Crystal, System, Method, Remark, Average electrostatic potential at the atoms of layer 2 relative to those of layer 1 (layers numbered from the bottom) [mV], Average electrostatic potential at the atoms of layer 3 relative to those of layer 2 (layers numbered from the bottom) [mV], Average electrostatic potential at the atoms of layer 4 relative to those of layer 3 (layers numbered from the bottom) [mV], Average electrostatic potential at the atoms of layer 5 relative to those of layer 4 (layers numbered from the bottom) [mV]
5-layer stack of H-MoTe2 in AbA BcB AbA BcB AbA stacking, "sites lettered from the bottom, anions in capitals", rev-vdW-DF2, not checked against measurements, -43.5, 51.1, -51.1, 43.5